Simulation summary

Dy2IrAg (space group P21/m, no. 11), non-spin-polarized by r2SCAN => formation energy -0.68 eV atom⁻¹
Ta3MnFe8Al4 (space group Pm-3m, no. 221) by r2SCAN => formation energy -0.21 eV atom⁻¹
BeGa2GeN4 (space group Pc) by r²SCAN+rVV10 => formation energy -0.76 eV atom⁻¹
VRuSi (space group P63/mmc, no. 194) by r2SCAN => computed band gap Eg 0.00 eV
rubidium niobate (space group R3m, no. 160) by a fit to the RPA's screening (on r²SCAN's bands) => range-separation parameter μ 1.41 Å⁻¹
Ni2Al2O7 (space group C2/m), (401) surface, no spin by r2SCAN => E_surf 0.88 J m⁻²
Sc6VB8N3 (space group P-3m1, no. 164) by r2SCAN => formation energy -1.30 eV atom⁻¹
Cs3VTe4 (space group Cmc21, no. 36) by r²SCAN+rVV10 => lattice thermal conductivity along the most conductive direction at 300 K (BTE, r2SCAN) 0.24 W/m-K